Calculated properties

Within PBEsol+DMFT, TaSn2MnO8 (space group Cmm2) is found to have a largest screened d-shell local moment in the paramagnetic phase of 3.893 μB and a largest unscreened (instantaneous) d-shell local moment of 3.967 μB.

Ba6Ni5O15 (space group R32) (+1% biaxial strain in the (10-10) plane) was studied in PBEsol+DMFT, where its largest screened d-shell local moment in the paramagnetic phase equals 1.930 μB and its largest unscreened (instantaneous) d-shell local moment equals 1.954 μB.

Cu3Co4Fe (space group Pmmm) (biaxially strained by +2% in the (100) plane) was studied in PBEsol+DMFT, where its largest screened d-shell local moment in the paramagnetic phase equals 2.231 μB and its largest unscreened (instantaneous) d-shell local moment equals 2.575 μB.

Within PBEsol+DMFT, Al2Fe7 (space group P-3m1) (under 2.5 GPa) is found to have a largest screened d-shell local moment in the paramagnetic phase of 2.196 μB and a largest unscreened (instantaneous) d-shell local moment of 2.524 μB.

NbHf3 (space group Cmcm) was studied in PBEsol+DMFT, where its largest screened d-shell local moment in the paramagnetic phase equals 0.137 μB, its largest unscreened (instantaneous) d-shell local moment equals 1.753 μB and its mass enhancement m*/m equals 1.048.

Within PBEsol+DMFT, TiZr3O8 (space group P-43m) (under 7.5 GPa) is found to have a largest screened d-shell local moment in the paramagnetic phase of 0.037 μB and a largest unscreened (instantaneous) d-shell local moment of 1.183 μB.

Within PBEsol+DMFT, MgNi5 (space group P-62m) is found to have a largest screened d-shell local moment in the paramagnetic phase of 0.256 μB, a largest unscreened (instantaneous) d-shell local moment of 1.004 μB and a mass enhancement m*/m of 2.098.

Within PBEsol+DMFT, NaRuBiSbO6 (space group R3) (+2.4% biaxial strain in the (0001) plane, other dimensions held) is found to have a largest screened d-shell local moment in the paramagnetic phase of 0.925 μB and a largest unscreened (instantaneous) d-shell local moment of 1.395 μB.

Within PBEsol+DMFT, In2CuNi2 (space group P-3m1) (biaxially strained by -1.5% in the (0001) plane) is found to have a largest screened d-shell local moment in the paramagnetic phase of 0.063 μB, a largest unscreened (instantaneous) d-shell local moment of 0.955 μB and a mass enhancement m*/m of 1.246.

SnTi3 (space group Pm-3m) was studied in PBEsol+DMFT, where its largest screened d-shell local moment in the paramagnetic phase equals 0.374 μB, its largest unscreened (instantaneous) d-shell local moment equals 1.699 μB and its mass enhancement m*/m equals 1.350.

Pt4Mo (space group I4/m) (biaxially strained by +2.4% in the (001) plane) was studied in PBEsol+DMFT, where its largest screened d-shell local moment in the paramagnetic phase equals 0.143 μB, its largest unscreened (instantaneous) d-shell local moment equals 1.807 μB and its mass enhancement m*/m equals 1.044.

Within PBEsol+DMFT, SnMnLi2Se4 (space group I-4) (biaxially strained by -1.5% in the (110) plane) is found to have a largest screened d-shell local moment in the paramagnetic phase of 4.786 μB and a largest unscreened (instantaneous) d-shell local moment of 4.809 μB.